Calculated properties

Task: estimate the PBE0-D3(BJ) result for the gas-phase reaction ZnCl(OEt) → ZnCl + OEt (remark: not checked against measurements).
Answer: ΔH_diss(298 K) of the bond 321.0 kJ/mol and reaction entropy change at 298 K, 1 bar 161 J/(mol K)

Q: What does r²SCAN+rVV10 give for the reaction C6H5S* + H* → PhSH at a full inhibitor layer of benzenethiol (bound by PhSH + NH2* → C6H5S* + NH3; 3.4 per nm²) on a-Si3N4 slab terminated by NH2 (4.3 nm⁻²) and NH (4.3 nm⁻²) (1.16 nm² surface unit cell) (remark: this method missed its lab check on layers' densities and losses; from a constrained structure, not a true saddle; its edge-sharing tetrahedra may be unusually reactive; one patch of a glass that a learned potential made; the slab has a lower form)?
A: The energy barrier is 2.90 eV.

Task: estimate the r²SCAN+rVV10 result for one N2 molecule in SiO2 in the amorphous state (remark: a learned potential made the glass).
Answer: median lowest-site insertion energy E_ins (5 cells, free-gas reference, negative = bound) -0.28 eV and zero-point-corrected solution energy at the lowest-energy site (gas-phase reference, negative when bound, median over 5 cells) -0.26 eV

Q: What does HSE06 on r²SCAN geometries give for an In atom (neighbours O at 2.05, 2.14, 2.39 and 2.49 Å; nearest metal Ga at 3.24 Å; 2.65 Å from the defect) with the most spin in its sphere at an O vacancy holding one H (charge 0; as H on metal; the missing O was bonded to 2 In and 1 Ga; nearest metals Ga at 1.8 Å, In at 2.3 Å, In at 2.6 Å, In at 3.7 Å and In at 3.7 Å) in a-InGaO (In:Ga = 1:1) (remark: not checked against measurements; a learned potential made the glass; it may ionize in a larger cell; this method's Ga and In couplings were 30 to 70% too small in two measured radicals; the isotropic part lacks core polarization; this form is never the stable one in HSE06)?
A: The isotropic hyperfine parameter a for In-115 is 7826 MHz, the weakest principal hyperfine coupling to the indium-115 nucleus is 7758 MHz, the intermediate-magnitude principal value of the ¹¹⁵In hyperfine tensor is 7764 MHz and the ¹¹⁵In HFCC (largest-magnitude principal component) is 7955 MHz.

Task: estimate the ωB97M(2)//PBE0-D3(BJ) result for the gas-phase reaction P(NiPr2)3 → PH(NiPr2)2 + iPrN=CMe2 (remark: not checked against measurements).
Answer: ΔrH(298 K) 58.9 kJ/mol

Task: estimate the ωB97M-V/SMD//B3LYP-D4 result for the Sn-O hydrolysis step in acidic wet etching of SnO2 (modeled by the Sn(OH)3-OSn(OH)3 cluster) with aqueous H3O⁺ (hydrolysis reaction, 2 additional explicit waters, etchant concentration 1 mol/L) (remark: this method missed its lab check; includes the metal's uptake of water; the metal may hold too few waters; forms with a further bridge, which can be much lower, were left out).
Answer: E_elec(RC) rel. to isolated reactants -156.1 kJ/mol, electronic barrier to Sn–O bond scission measured from the separated reactants -107.4 kJ/mol and electronic energy of the post-reactive complex measured from the reactants at infinite separation -110.4 kJ/mol

Task: estimate the r²SCAN+rVV10//rev-vdW-DF2 result for Ru(dmbd)(CO)3 adsorbed on Ru(0001) precovered with 7.5 O per nm² (1.59 nm² cell, dmbd: 2,3-dimethylbutadiene) (remark: the same calculation in rev-vdW-DF2 missed its lab check on clean surfaces; an adsorbed state may be short-lived; a ligand is bound by another atom than usual).
Answer: shift in adsorption energy vs. the clean surface (positive if weaker) 1.41 eV

Q: What does HSE06 (partly with r²SCAN force constants) + T-matrix and Boltzmann transport give for Na at an interstitial site in c-boron nitride ([defect] = 1×10²⁰ cm⁻³, q = +1, ignoring scattering from mobile carriers) (remark: the same calculation in r2SCAN missed its lab check on dopants that give free carriers; the defect's scattering is probably a little low)?
A: The avg. phonon-defect relaxation rate 1/τ_def (f = 3 THz) is 0.62 ns⁻¹, the avg. phonon-defect relaxation rate 1/τ_def (f = 4 THz) is 2.2 ns⁻¹, the avg. phonon-defect relaxation rate 1/τ_def (f = 6 THz) is 16 ns⁻¹, the avg. phonon-defect relaxation rate 1/τ_def (f = 8 THz) is 89 ns⁻¹, the avg. phonon-defect relaxation rate 1/τ_def (f = 12 THz) is 270 ns⁻¹ and the avg. phonon-defect relaxation rate 1/τ_def (f = 16 THz) is 210 ns⁻¹.

Task: estimate the ωB97M-V//ωB97X-D3(BJ) result for gaseous Ti(OiPr)2⁻ (doublet, anion of: diisopropoxotitanium).
Answer: electronic energy difference E(quartet) − E(doublet) 0.70 eV

Task: estimate the r²SCAN result for P42/nmc-phase Hf0.5Zr0.5O2 with 6.25% Y and 6.25% Ga cation substitution, compensated by vacancies on 3.12% of the O sites (cell and ions relaxed to zero stress, single Hf14Zr14Y2Ga2O62 SQS cell) (remark: not checked against measurements).
Answer: pseudocubic short-axis length 5.089 Å, middle pseudocubic lattice parameter 5.102 Å and pseudocubic long-axis length 5.171 Å

Task: estimate the CCSD(T)//ωB97X-D3(BJ) result for dissociative electron ionisation of an isolated GaCl2(PH3) molecule into GaCl2⁺, neutral PH3 and 2 outgoing electrons (remark: not checked against measurements).
Answer: 0 K thermochemical threshold energy 8.55 eV

Task: estimate the r²SCAN+rVV10 result for Br2 adsorbed on bare Rh(111) (coverage 1.01 per nm², reacted: split into 2 × Br (on Rh), 1 Br-Br bond opened).
Answer: length of the shortest adsorbate-to-surface Br-Rh bond 2.53 Å

Q: What does ωB97X-D3(BJ) give for gaseous SnCl3I⁻ (doublet, anion of: trichloroiodotin)?
A: The zero-point energy correction is 0.090 eV, the lowest harmonic vibrational frequency is 34 cm⁻¹ and the highest ν_harm is 328 cm⁻¹.

Q: What does r²SCAN give for an O atom (bonded to 4 In; 3.71 Å from the defect) at interstitial H (charge +1; as a hydroxyl; nearest metals In at 2.6 Å, In at 2.8 Å, In at 2.8 Å, In at 3.0 Å and Ga at 3.1 Å) in amorphous InGaZnO_x (In/Ga/Zn molar ratio 2/1/1) (remark: such values missed their lab check; a learned potential made the glass)?
A: The ¹⁷O quadrupole coupling C_Q (eQV_zz/h) is 3.42 MHz and the ηQ is 0.44.

Task: estimate the scalar-relativistic r²SCAN result for an isolated S⁰–Zn⁰ atom pair (lowest state found, E(AB) − E(A) − E(B)) (remark: not checked against measurements).
Answer: pair potential V(r) at r = 0.2 Å 9091.4 eV, pair potential V(r) at r = 0.25 Å 5676.9 eV, pair potential V(r) at r = 0.3 Å 3680.7 eV, pair potential V(r) at r = 0.35 Å 2469.2 eV, pair potential V(r) at r = 0.4 Å 1723.4 eV and pair potential V(r) at r = 0.45 Å 1249.6 eV

Q: What does HSE06 on r²SCAN+rVV10 geometries give for Ge-substituted rutile TiO2 (1 Ge_Ti per 8-f.u. cell) (coherent (110) epilayer on SnO2 substrate, SG P1) (remark: not checked against measurements; for one orientation of the dopants)?
A: The computed Eg is 3.49 eV.

Q: What does HSE06 at r²SCAN's lattice give for H at an interstitial site in cubic diamond (carbon) (0 charge state, D3d symmetry)?
A: The average H–C bond length over 2 bonds to the defect H is 1.131 Å.

Task: estimate the HSE06-D3(BJ)//r²SCAN+rVV10 result for the reaction [C2H3O2]* + Hf(NMe2)4 → NMe2* + [C2H3O2]Hf(NMe2)3 (Hf(NMe2)4 = tetrakis(dimethylamido)hafnium) at a full inhibitor layer of acetic acid (bound by AcOH + OH* → C2H3O2* + H2O; 3.4 per nm²), less one molecule per cell, on amorphous WO3 surface bearing 4.1 OH groups per square nanometer, a model of the native oxide on W metal (1.46 nm² surface unit cell) (remark: not checked against measurements; its electronic state is in doubt; may be too low, as electrons probably enter the slab's coarsely sampled conduction band; one patch of a glass that a learned potential made).
Answer: ΔEr for forming the adsorbed products from the non-interacting reactants -1.53 eV and reaction energy including product desorption, relative to the separated reactants -1.13 eV

Task: estimate the DD-PBE0 result for O interstitial in amorphous In-Ga-Zn-O (In:Ga:Zn = 1:4:1) (at a site where it rests at charge 0 as a peroxide ion, with O bonded to Ga at 1.96 Å, In at 2.28 Å, and O bonded to Ga at 1.97 Å, Ga at 2.11 Å, Fermi level at the conduction band minimum, against ½O2) (remark: a learned potential made the glass; not checked against measurements, and a related check on crystals missed; one site in one model).
Answer: E^f (q = 0) 0.76 eV and E^f (q = -2) -2.26 eV

Q: What does r²SCAN+rVV10 give for the reaction Si-OH + HF → Si-F + H2O of one molecule with one Si-OH bond in amorphous SiO2 with one OH group to six Si (modelled as Si36O75H6) (at one 1.61 Å bond picked as typical, with the attacked Si bonded to 4 O, and the leaving O to 1 H and 1 Si at an angle of 119° to the bond) (remark: barely checked against measurements; the glass is a bond-switching model; probably about 0.2 eV too low, to judge by coupled cluster on molecules; a higher saddle may lie on the way)?
A: The transition state energy ETS (referenced to the free gas and pristine glass) is 0.65 eV and the transition-state energy above the molecule's lowest state beside the bond is 1.07 eV.

Q: What does PBE0-D3(BJ)//ωB97X-D3(BJ) give for the gas-phase dissociative ionization e⁻ + CHBrI2 → CHI2 + Br⁺ + 2 e⁻?
A: The 0 K thermochemical threshold energy is 14.19 eV.

Task: estimate the r²SCAN+rVV10//rev-vdW-DF2 result for CH3C(CH3)NH adsorbed on Al-terminated Al3Ta(110) (remark: the same calculation in rev-vdW-DF2 missed its lab check).
Answer: E_ads (negative if bound) -1.35 eV and energy of formation from CH4(g), NH3(g) and H2(g) 2.17 eV

Task: estimate the LAK on r²SCAN geometries result for an In atom (bonded to 5 O; 2.86 Å from the defect) at interstitial H (charge +1; as a hydroxyl; nearest metals Ga at 2.5 Å, In at 2.6 Å, In at 2.6 Å, In at 2.9 Å and In at 2.9 Å) in a-InGaO (In:Ga = 1:2) (remark: such values missed their lab check, which had only other elements; a learned potential made the glass; includes a lasting rearrangement of the glass; the sign means little, as η is near 1).
Answer: C_Q(¹¹⁵In) -183 MHz

Task: estimate the r²SCAN+rVV10 result for an unsupported 5-cation-layer (111) slab cleaved from ferroelectric o-ZrO2 (Pca21) (polar axis: c, adsorbed H2O: 3 per face, cell area: 46 Å²) (remark: not checked against measurements; includes the effect of the field from its faces' net charge).
Answer: excess stress per surface in the direction of the 7.17 Å cell edge (positive values tensile) -1.16 N/m, excess stress per surface transverse to the 7.17 Å cell edge (positive values tensile) -0.03 N/m and magnitude of the excess stress σxy per face (x along the 7.17 Å cell edge) 0.48 N/m

Task: estimate the r²SCAN+rVV10 with PBEsol's Born charges and ε∞ result for Ruddlesden-Popper Sr2TiO4 ((001) film at 0% biaxial strain, space group I4/mmm, the ideal Ruddlesden-Popper cell's axes a ≤ b, single domain at 0 K and fixed strain) (remark: this method missed its lab check).
Answer: out-of-plane εr between E = −1 and +1 MV/cm 18.9, induced polarization along the film normal at E = 1 MV/cm 1.58 μC/cm2 and stored energy density U (E = 1 MV/cm, out of plane) 0.79 J/cm³

Q: What does PBEsol give for the Cu adatom on fcc Cu(210) (in a larger cell of 180 sites, ideal cut) (remark: not checked against measurements; this ideal face wouldn't be stable in equilibrium)?
A: The formation energy referenced to the bulk is 0.00 eV.

Q: What does optB88-vdW//rev-vdW-DF2 give for the reaction Co(acac)* + H* → Co* + Hacac* on Co/Si-terminated CoSi(100) (Hacac: acetylacetone (enol), acac: acetylacetonate) (remark: the same calculation in rev-vdW-DF2 missed its lab check; the saddle is only one stage's, and another may be higher; DFT didn't follow the whole path)?
A: The transition-state energy relative to the separately adsorbed reactants is 1.81 eV.

Task: estimate the DD-RSH-CAM result for a substitutional Li impurity at the Si site in sinoite (disilicon dinitride oxide) (remark: the host's gap may be too wide).
Answer: E(3+/0) - E_VBM 1.81 eV, E_CBM - E(3+/0) 6.30 eV, E(0/-) - E_VBM 2.79 eV, E_CBM - E(0/-) 5.32 eV, E(-/2-) - E_VBM 3.48 eV and E_CBM - E(-/2-) 4.62 eV

Q: What does rev-vdW-DF2 give for chlorine transfer from adsorbed SiCl3N(CH3)2 to the Si-terminated (10-11) surface of hexagonal MoSi2 to form adsorbed SiCl2N(CH3)2 (remark: this method missed its lab check; the saddle is mainly another motion than the bond's breaking)?
A: The activation energy from the adsorbed reactant is 0.67 eV and the TS energy vs. gas-phase reactant is 0.01 eV.

Task: estimate the HSE06 on r²SCAN geometries result for an O atom (bonded to 2 In and 1 Ga; 2.23 Å from the defect) at interstitial H (charge +1; as a hydroxyl; nearest metals Ga at 2.4 Å, Ga at 2.7 Å, Zn at 2.7 Å, Ga at 2.8 Å and Ga at 3.2 Å) in InGaZnO4 in the amorphous state (remark: such values missed their lab check; a learned potential made the glass; includes a lasting rearrangement of the glass).
Answer: ¹⁷O quadrupole coupling C_Q (eQV_zz/h) 5.10 MHz

Task: estimate the r²SCAN-D4//ωB97X-D3(BJ) result for gaseous GaMe2(iBu) (name: isobutyldimethylgallium) (remark: not checked against measurements; the ion is at best metastable).
Answer: AEA 0.02 eV and anion vertical detachment energy 0.77 eV

Q: What does harmonic transition-state theory on rev-vdW-DF2 give for N2* -> 2 N* on Si-terminated NbSi2(10-12) (remark: this method missed its lab check on barriers)?
A: The base-10 logarithm of the forward reaction rate constant in s⁻¹ at 200 °C is 5.7, the base-10 logarithm of the forward reaction rate constant in s⁻¹ at 300 °C is 6.7, the base-10 logarithm of the forward reaction rate constant in s⁻¹ at 400 °C is 7.4 and the log10 of the reaction probability per incident gas molecule at 300 °C is -5.1.